Calculated properties

Formula; Symmetry; Case; Method; Remark; Result
PbTe; -; (001) surface slab, film thickness ~10 Å; PBEsol; -; CBM depth below vacuum 3.77 eV
tetragonal CeMn2Ge2; I4/mmm, tetragonal; neutral Ge-site vacancy, 25-atom simulation cell, with respect to the elemental phases; PET-OMat-S (machine-learned potential); -; defect formation energy 2.93 eV
tetragonal HfSnO4; I41md, tetragonal; -; PBEsol; -; "lattice parameter a 6.780 angstrom; unit-cell parameter c 6.432 angstrom"
ordered GaTe0.5Se0.5; -; two-dimensional crystal; PBE0@PBE; doubtful; CBM depth below vacuum 3.09 eV
orthorhombic TaMo; Cmmm, orthorhombic; (100) face, 6.4 Å thick film; PBEsol; -; work function φ 4.01 eV
wurtzite MgSe; -; (11-20) face, 4.2 Å thick film; r2SCAN; -; ionization potential (IP) 6.67 eV
triclinic ordered Ga0.75Al0.125In0.125P0.75As0.25; P1, triclinic; -; PBEsol; -; computed bandgap 1.22 eV
cubic CsRbMnF6; F-43m, cubic; Fe replacing Mn, 1 out of 4; PBEsol; -; "lattice parameter a 8.684 angstrom; mean dopant-site bond length (CN = 6) 1.806 angstrom; per-atom volume change ΔV/V_0 -0.243 %"
KB3H3; Fm-3m; -; r2SCAN0; -; computed bandgap 6.94 eV
trigonal NbVN2; P3m1, trigonal; (11-20) face, 7.7 Å thick film; PBE; -; computed bandgap 0.00 eV
WC-type NbN; -; (11-20) face, 8.8 Å thick film; PBEsol; -; specific surface energy 3.22 J/m²
Sr2ZrTiO6; Fm-3m; -; LDA+U; -; volume 12.6 Å³/atom
rhombohedral LiAgCl2; R3m, rhombohedral; Te replacing Cl (next to 1 Ag and 3 Li), 1 out of 14; PBEsol; doubtful; unit-cell parameter c 19.76 angstrom
hexagonal ScTaN2; P63/mmc, hexagonal; O replacing N, 1 out of 16; PBEsol; -; DOS near E_F (about ±0.4 eV) 0.210 states/eV per atom
trigonal WSSe; P-3m1, trigonal; two-dimensional crystal, 2-layer; r2SCAN; -; CBM depth below vacuum 3.46 eV
MnNi4; I4/mmm; (110) surface, 5.1 Å film; vdW-DF; doubtful; DOS near E_F (about ±0.2 eV) 2.270 states/eV per atom